Calculated properties

- tetragonal PSbSr (space group P4/nmm), biaxial ε$_∥$ = +2.4%, (001) plane: r²SCAN strain energy 11.78 meV/atom, mean in-plane normal stress in the tension-positive convention 2.584 GPa
- orthorhombic GeO$_4$Ti (space group Pmmm), -2% uniaxial deformation along [100]: rigid-ion Morse (force field) cell volume per atom 9.8 Å³/atom
- Zn4S3Se (space group P3m1), -2% uniaxial strain along [11-20]: Stillinger-Weber (force field) cell volume per atom 20.5 Å³/atom
- monoclinic CdGe$_4$Ni$_3$Se$_8$ (space group Pm): r²SCAN (remark: doubtful: it includes the strain energy of another functional's geometry) ΔE$_f$ -0.14 eV atom⁻¹